Computed values

## Ti6InBi (Pm-3), (111) surface
r²SCAN results
work function: 3.70 eV

## Sr2PtAs2 (C2/m), (20-1) surface
r²SCAN results
work function: 3.13 eV

## NbAu3 (P4/mmm), (103) surface
r2SCAN+rVV10 results
work function: 4.79 eV

## O₇Sc₅ (C2/m), (201̄) surface
r²SCAN results
work function: 2.99 eV

## AuHf (P4/mmm), (102) surface
r²SCAN results
work function: 4.08 eV

## Sr2Pd3Bi5 (Ibam), (101) surface
r2SCAN+rVV10 results
work function: 3.95 eV

## BaLi₂Mg₁₀ (Fmmm), (021) surface
r²SCAN results
work function: 3.52 eV

## HfRe (Pm-3m), (211) surface
r²SCAN results
work function: 3.97 eV

## AlN₃Y₄ (P6₃/mmc), (101̄2) surface
r²SCAN results
work function: 2.80 eV

## AlC₃Zr₄ (P6₃/mmc), (101̄0) surface
r²SCAN results
work function: 3.32 eV

## CaPtZn2 (Cmcm), (010) surface
r²SCAN results
work function: 2.78 eV

## Ta2GaSb3 (P-4m2), (111) surface
r²SCAN results
work function: 4.37 eV